First-principles data

SnS-type monolayer of PbGeSe2 (Ge and Se above, Pb and Se below), uniform polarization reversal at fixed lattice, at the transition state; r²SCAN+rVV10 (remark: not checked against measurements); minimum bond length d(Pb–Se) for Pb in 5-fold coordination: 2.75 Å; d_max(Pb–Se) for 5-coordinated Pb: 3.09 Å; minimum bond length d(Ge–Se) for Ge in 5-fold coordination: 2.50 Å; d_max(Ge–Se) for 5-coordinated Ge: 3.36 Å
hydroxyl-terminated α-Al2O3(0001) at a bridging OH coverage of 15.3 nm⁻², surface O atom (bonded to 2 Al, and to Al of the adsorbate; accepting an H bond from O; 0.1 Å below the adsorbate-free surface's top heavy atom) beside the adsorbed product of the step O-AlMe(OiPr)* + O3 → O-Al(OiPr)(OOOMe)* (earlier: AlMe2(OiPr) monomer binds at O-H and loses Me as CH4), coverage 0.73 per nm²; r²SCAN on r²SCAN+rVV10 geometries (remark: the product may have lower forms); Bader effective charge of oxygen in the ground state: -1.64 e; net Bader charge of the core-ionized oxygen atom, core-hole charge included: -0.92 e
amorphous In-Ga-Zn-O (In:Ga:Zn = 1:1:4), Zn atom (bonded to 4 O; 3.23 Å from the defect) at an O vacancy holding one H (charge -1; as H on metal; the missing O was bonded to 1 In and 2 Zn; nearest metals Zn at 1.6 Å, Zn at 1.8 Å, In at 1.8 Å, In at 2.8 Å and Zn at 2.8 Å); DFT-r2SCAN (remark: such values missed their lab check; a learned potential made the glass; metals trap two of the electrons, and in HSE06 such forms are almost never as stable as charge +1; the sign means little, as η is near 1); nuclear quadrupole coupling constant C_Q of ⁶⁷Zn: 19.7 MHz; electric field gradient asymmetry parameter: 0.99
4H-SiC [P63mc, #186], Fe_C center, 4H polytype, quasi-cubic (k) C site, charge +2, 2 unpaired electrons, Fe relaxed off the site; HSE06 (partly with r²SCAN force constants) + T-matrix (remark: not checked against measurements; the defect's scattering is probably a little low; a charged defect's resonance can depend on the cell's size; leaves out scattering by the defect's spin or reorientation; from a small supercell, whose images affect the defect strongly); lowest resonance frequency in phonon scattering from the phase shifts, including broad resonances: 3.7 THz